Calculated properties

compound; symmetry; case; method; remark; result
AlCu2BSe4; I-4; (100) surface, 8.1 Å slab; HISS+SOC; doubtful: the cells may differ in a second way, such as a distortion that only some of them made, so their differences needn't come from the stated change; IP 6.36 eV
Sn2Ni3Sb2; Cm; -; r²SCAN; -; shortest interatomic distance 2.513 angstrom
ordered Hf0.5Zr0.375Ti0.125; Pmn21; -; r²SCAN; -; "unit cell dimension a 10.08 angstrom; b 6.373 angstrom; lattice parameter c 5.525 angstrom"
RuIrPd; P3m1; (11-20) surface, 6.8 Å film; LDA; -; DOS within ~0.2 eV of EF 1.393 states/eV per atom
La6Sb2AsTe3; P-1; neutral Te vacancy (site 2 of 2), supercell of 36 atoms; GGA-PBEsol; -; DOS within ~0.4 eV of EF 0.521 states/eV per atom
InCu2O4; I41/a; neutral In vacancy, supercell of 28 atoms; BEEF-vdW; -; "DOS within ~0.4 eV of EF 0.272 states/eV per atom; net magnetic moment of the simulation cell (spin only) 0.000 μ_B; max. atomic spin moment ms 0.000 μ_B"
Pt4BaB4; I4/m; (001) surface, 5.3 Å slab; r²SCAN; -; DOS within ~0.2 eV of EF 0.470 states/eV per atom
Zn4CuCa2Ge3; P-4m2; neutral Ge vacancy (4-fold site), supercell of 30 atoms; r²SCAN; -; "average nearest-neighbor outward relaxation at the defect site -0.624 angstrom; maximum host-atom displacement Δr_max 2.291 angstrom"